First-principles data

formula & space group & case & functional & remark & result & observed \\
\hline
Ba$_{2}$S$_{3}$ & I4$_{1}$md & under uniaxial strain of +4.5% in the [001] direction, other dimensions fixed & GGA-PBEsol & - & static dielectric constant κ 17 & - \\
Zr$_{2}$SiGe & Immm & - & PET-OMAD-S (machine-learned potential) & - & frequency of the lowest Γ-point optical mode (negative values denote imaginary frequencies) 96.83 cm⁻¹ & - \\
B$_{2}$NP & P-6m2 & - & GGA-PBEsol & doubtful: it includes the strain energy of another functional's geometry & ΔH$_{f}$ 0.2 eV atom⁻¹ & - \\
B2 LaMg & Pm-3m & - & AM05 & - & calculated bandgap energy 0.0 eV & band gap 0 eV (a metal, no gap) \\
Cd$_{3}$ZnSe$_{2}$Te$_{2}$ & P3m1 & ε_[0001] = -3%, uniaxial & HSE06@PBE & - & calculated lowest direct band-gap energy E$_{dir}$ 0.821 eV & - \\
Zn3P2 & Ia-3 & - & PBE+D3(BJ) & doubtful: it includes the strain energy of another functional's geometry & ΔH$_{f}$ -0.1 eV atom⁻¹ & Zn3P2 (tetragonal, P42/nmc): formation enthalpy -159 kJ/mol (298 K) \\
KLa$_{2}$TaO$_{6}$ & P2$_{1}$/c & - & HSE06@PBE & - & calculated bandgap energy 6.0 eV & - \\
Ta$_{2}$MoWSi$_{8}$ & C222 & - & GGA-PBE & - & crystal density 8.398 g/cc; mean NN distance 2.533 angstrom; a 8.441 angstrom; unit cell dimension b 8.639 angstrom; cell length c 4.698 angstrom; mean bond length between the Ta site and its 14 nearest neighbours 2.850 angstrom & - \\
NaMgNiF$_{6}$ & P-31c & - & PBE+U & - & total magnetic moment per atom 0.0 μ_B/atom & - \\
YSc2AlN4 & Fmmm & - & GGA-PBEsol & doubtful: the gap is so narrow that the bands may be inverted & hole conductivity effective mass (directional harmonic mean) 0.301 m0 & - \\
Mn8RuZn7Bi8 & Fm-3m & - & GGA-PBE & - & maximum spin magnetic moment on a single atom 3.310 Bohr magnetons & - \\
CaCd2P2 & P-3m1 & - & GLLB-SC & - & hole conductivity effective mass (directional harmonic mean) 0.240 m0 & - \\
TiPtSe$_{2}$Te$_{2}$ & P-3m1 & - & GGA-PBEsol & - & density of states within about 0.2 eV of the Fermi energy 0.653 states/eV per atom; maximum spin magnetic moment on a single atom 0.000 Bohr magnetons & - \\
Li$_{2}$Cu$_{2}$NCl & Immm & - & GGA-PBEsol & - & longest Li–neighbour distance in the first coordination sphere 1.996 angstrom & - \\
CuSbPCl & P3m1 & - & LDA & doubtful & conduction-band effective mass 0.45 m0 & - \\
Zn$_{2}$SSe & P3m1 & at 0.5 GPa & GGA-PBEsol & - & volume 21 Å³/atom & - \\